First-principles data

We ran r2SCAN+rVV10 on the reaction Mo(NtBu)2(NMe2)2 → C12H29MoN4* + H* (by C-H scission; Mo(NtBu)2(NMe2)2 = bis(tert-butylimido)bis(dimethylamido)molybdenum) on bare Ru(0001) (1.57 nm² cell) (remark: this method missed its lab check on barriers) and found that its activation barrier (from the adsorbed state) is 0.44 eV and its transition-state energy (relative to the separated reactants) is -3.76 eV.
When the etch step (*N)2(*NH)SiH + HF(g) + H2O(g) → (*N)2(*NH)SiF + H2(g) + H2O(g) (HF replacing H, with H2O as the proton's relay) on β-Si3N4(0001) with 6.0 Si-H and 6.0 NH per nm² (1.50 nm² cell) is calculated with r2SCAN+rVV10 (remark: this method missed its lab check on barriers), the activation barrier (from the adsorbed state) is 1.56 eV, the transition-state energy (relative to the separated reactants) is 0.54 eV and the reverse barrier (from the adsorbed products) is 2.56 eV.
When the reaction C4H12NOSi* + H* → C4H13NOSi at a full inhibitor layer of bis(dimethylamino)dimethylsilane (bound by SiMe2(NMe2)2 + H* → SiC4H12N* + C2H7N; 1.7 per nm²) on a-HfO2 with an OH site density of 6.7 sites/nm² (1.19 nm² cell) is calculated with ωB97M-V//r2SCAN+rVV10 (remark: r2SCAN+rVV10 missed its lab check on layers' densities and losses; one patch of a glass that a learned potential made), the activation barrier is 0.95 eV, the reaction energy (to the adsorbed products) is 0.86 eV, the reaction energy (to the separated products) is 2.68 eV and the desorption energy of the gaseous product is 1.82 eV.
When the reaction SiH3CH3(g) → SiH2CH3* + H* (dissociative adsorption) at the two atoms of one dimer (bare Ge and bare Ge) on H/Si(001)-(2×1), H-covered everywhere but the reaction site (2.36 nm² cell) is calculated with r2SCAN+rVV10 (remark: this method missed its lab check on barriers), the activation barrier (from the adsorbed state) is 0.51 eV, the transition-state energy (relative to the separated reactants) is 0.05 eV, the reverse barrier is 1.93 eV and the overall barrier (largest rise from any state to a later one) is 0.51 eV.
When the etch step Cl2(g) → Cl (on 1 Al) + Cl (on 1 O) (Cl2 breaking its Cl-Cl bond) on bare α-Al2O3(0001) (1.37 nm² cell) is calculated with ωB97M-V//r2SCAN+rVV10 (remark: not checked against measurements), the activation barrier (from the adsorbed state) is 0.43 eV, the transition-state energy (relative to the separated reactants) is 0.06 eV and the reverse barrier is 0.97 eV.
When the reaction C4H10O3P* + H2O → BuPO3H2 + OH* at a full inhibitor layer of butylphosphonic acid (bound by BuPO3H2 + OH* → PC4H10O3* + H2O; 4.5 per nm²) on hydroxylated monoclinic ZrO2(-111), with 4.5 bridging OH per nm² (1.33 nm² cell) is calculated with r2SCAN+rVV10 (remark: this method missed its lab check on layers' densities and losses; a higher saddle may lie on the way; the reference surface relaxed to a lower form), the activation barrier (from the adsorbed state) is 0.75 eV and the transition-state energy (relative to the separated reactants) is 0.33 eV.
When the reaction O-H* + Ru(EtCp)2 → O-Ru(EtCp)* + EtCpH (Ru(EtCp)2 = bis(ethylcyclopentadienyl)ruthenium) on methylated amorphous SiO2 (a model of SiOCH), with 2.8 Si-CH3 and 1.4 OH per nm² (1.45 nm² cell) is calculated with rev-vdW-DF2//r2SCAN+rVV10 (remark: r2SCAN+rVV10 missed its lab check on barriers; a higher saddle may lie on the way; one patch of a glass that a learned potential made; the slab may have a lower form), the activation barrier (from the adsorbed state) is 1.98 eV and the transition-state energy (relative to the separated reactants) is 1.20 eV.
We ran RPBE//r2SCAN+rVV10 on the reaction HfCl3* → HfCl2* + Cl* (further dissociation; following HfCl4 → HfCl3* + Cl*; the grafted Hf is bonded to two Ge of the surface) on bare Ge(100) with asymmetric dimers in a p(2×2) arrangement (1.28 nm² cell) (remark: not checked against measurements) and found that its activation barrier is 1.56 eV.
When the reaction Al (adatom) + Si (top layer) → Al (top layer) + Si (adatom) (an adatom's exchange into the top layer) on adsorbate-free Si(001)-(2×1) strained biaxially by +1.5% in the surface plane (2.44 nm² cell) is calculated with r2SCAN+rVV10 (remark: not checked against measurements; a bare dimer is flat rather than buckled in some state; a higher saddle may lie on the way; its electronic state is in doubt; on this stretched face a flat dimer may be lower), the activation barrier is 1.15 eV and the reverse barrier is 0.88 eV.
When the reaction NH2* + H* → NH* + H2(g) (elimination from an adsorbed fragment; the group's H leaves with the other site's H) at two neighbouring top atoms (Ga-NH2 and Ga-H) on H-terminated GaN(0001) apart from the reaction site (H on three top atoms in four, 1.05 nm² cell) is calculated with ωB97M-V//r2SCAN+rVV10 (remark: not checked against measurements; the surface rearranged as it relaxed), the activation barrier is 2.08 eV and the reverse barrier (from the adsorbed products) is 0.74 eV.
When the reaction Hacac → acac* + H* (by O-H scission; Hacac = acetylacetone (enol)) on clean W(110) (1.13 nm² cell) is calculated with optB88-vdW//r2SCAN+rVV10 (remark: r2SCAN+rVV10 missed its lab check on barriers), the activation barrier (from the adsorbed state) is 0.79 eV and the transition-state energy (relative to the separated reactants) is -1.63 eV.
When the ligand transfer O* + NbF5 → O-NbF4* + F*, which hands F to a top Ti atom (originally bonded to 5 O) on adsorbate-free anatase TiO2(101) (1.55 nm² cell) is calculated with rev-vdW-DF2//r2SCAN+rVV10 (remark: not checked against measurements; a higher saddle may lie on the way), the activation barrier (from the adsorbed state) is 0.45 eV, the transition-state energy (relative to the separated reactants) is -1.26 eV and the reverse barrier is 0.18 eV.
We ran optB88-vdW//r2SCAN+rVV10 on the reaction Ru(EtCp)(dmpd) → Ru(EtCp)* + dmpd* (Ru(EtCp)(dmpd) = (2,4-dimethylpentadienyl)(ethylcyclopentadienyl)ruthenium) at a full inhibitor layer of acetylacetone (enol) (bound by Hacac → C5H7O2* + ½ H2; 3.4 per nm²), less one molecule per cell, on TiN (100), bare (1.78 nm² cell) (remark: not checked against measurements; from a constrained structure, not a true saddle; its electronic state is in doubt) and found that its activation barrier (from the adsorbed state) is 5.05 eV.
When the reaction N-H* + Hf(NEtMe)4 → N-Hf(NEtMe)3* + HNEtMe (first ligand exchange) on AlN(10-10) with full NH2 coverage of the surface Al sites and full H coverage of the surface N sites (one per site) (0.93 nm² cell) is calculated with ωB97M-V//r2SCAN+rVV10 (remark: r2SCAN+rVV10 missed its lab check on barriers; crowded by its periodic images), the activation barrier (from the adsorbed state) is 0.85 eV, the transition-state energy (relative to the separated reactants) is -0.52 eV, the reverse barrier (from the adsorbed products) is 0.56 eV and the overall barrier (largest rise from any state to a later one, desorption included) is 0.85 eV.
We ran RPBE//r2SCAN+rVV10 on the reaction GeH2(g) + Cl* → GeH2Cl* (insertion in a surface bond) at a surface Si atom on Cl-terminated Si(110) (1.25 nm² cell) (remark: not checked against measurements; includes the strain of a crowded layer) and found that its activation barrier (from the adsorbed state) is 0.90 eV, its transition-state energy (relative to the separated reactants) is 0.96 eV, its reverse barrier is 0.09 eV and its overall barrier (largest rise from any state to a later one) is 0.96 eV.
We ran rev-vdW-DF2//r2SCAN+rVV10 on the reaction MoO2Cl* → MoO2* + Cl* (further dissociation; following MoO2Cl2 → MoO2Cl* + Cl*; the grafted Mo is bonded to three Ir of the surface) on clean Ir(111) (1.02 nm² cell) (remark: not checked against measurements) and found that its activation barrier is 0.63 eV and its reverse barrier is 0.17 eV.
We ran HSE06-D3(BJ)//r2SCAN+rVV10 on the reaction 2 As (top layer) → As2(g) + a dimer vacancy (desorption of a group V dimer) at the two atoms of one dimer (bare As and bare As) on clean GaAs(001)-β2(2×4) (the dimer is a top one, 2.55 nm² cell) (remark: not checked against measurements; for the first to leave a perfect terrace; no saddle was found) and found that its activation barrier is 3.94 eV.
We ran r2SCAN+rVV10 on the reaction AcOH → C2H3O2* + H* (by C-H scission; AcOH = acetic acid) on bare Pt(111) (1.07 nm² cell) (remark: this method missed its lab check on barriers; its electronic state is in doubt) and found that its activation barrier (from the adsorbed state) is 1.03 eV and its transition-state energy (relative to the separated reactants) is 0.16 eV.
We ran RPBE//r2SCAN+rVV10 on the reaction O-SiH2(NHtBu)* + H2O → O-SiH2(OH)* + tBuNH2 (co-reactant's ligand exchange; following O-H* + SiH2(NHtBu)2 → O-SiH2(NHtBu)* + tBuNH2; the grafted Si is bonded to one O of the surface) on amorphous InGaZnO4 surface bearing 6.9 OH groups per nm² (1.16 nm² cell) (remark: r2SCAN+rVV10 missed its lab check on barriers; one patch of a glass that a learned potential made) and found that its activation barrier (from the adsorbed state) is 0.60 eV, its transition-state energy (relative to the separated reactants) is 0.44 eV, its reverse barrier (from the adsorbed products) is 0.70 eV and its overall barrier (largest rise from any state to a later one, desorption included) is 0.60 eV.
When the etch step *ReF5 + *F → ReF6(g) (the Re is an adatom, and takes F from the terrace) on Re(0001) with 3.8 F per nm² on its terrace (1.05 nm² cell) is calculated with rev-vdW-DF2//r2SCAN+rVV10 (remark: not checked against measurements; a higher saddle may lie on the way), the activation barrier is 1.05 eV.
When the reaction HfCl4 → HfCl3* + Cl* on clean Cu(110) (1.08 nm² cell) is calculated with optB88-vdW//r2SCAN+rVV10 (remark: r2SCAN+rVV10 missed its lab check on barriers; the saddle may be that of another motion), the activation barrier (from the adsorbed state) is 0.54 eV and the transition-state energy (relative to the separated reactants) is -1.21 eV.
We ran HSE06-D3(BJ)//r2SCAN+rVV10 on the reaction Bi (adatom) + As (top layer) → Bi (top layer) + As (adatom) (an adatom's exchange into the top layer) on AlAs(110) clean surface (1.36 nm² cell) (remark: not checked against measurements; a lower path may exist) and found that its activation barrier is 1.72 eV and its reverse barrier is 0.79 eV.
We ran RPBE//r2SCAN+rVV10 on the reaction O-H* + O-ZnEt* → (O)2Zn* + C2H6 (later ligand exchange; following O-H* + ZnEt2 → O-ZnEt* + C2H6; the grafted Zn is bonded to one O and one OH of the surface) on hydroxylated wurtzite ZnO(0001) (5.6 bridging OH nm⁻²) (1.08 nm² cell) (remark: r2SCAN+rVV10 missed its lab check on barriers; may be largely strain; the polar slab has an unscreened field) and found that its activation barrier is 1.38 eV and its reverse barrier (from the adsorbed products) is 0.81 eV.
When the reaction Mo(CO)5* + H2 → Mo(CO)5(H2) (which leaves the surface) on amorphous MoO3 with 4.1 OH per nm² (a model of molybdenum's native oxide), carrying the product of Mo(CO)6 → Mo(CO)5* + CO (1.46 nm² cell) is calculated with rev-vdW-DF2//r2SCAN+rVV10 (remark: not checked against measurements; from a constrained structure, not a true saddle; one patch of a glass that a learned potential made; the precursor's own reaction is doubtful), the activation barrier (from the adsorbed state) is 0.66 eV and the transition-state energy (relative to the separated reactants) is 0.54 eV.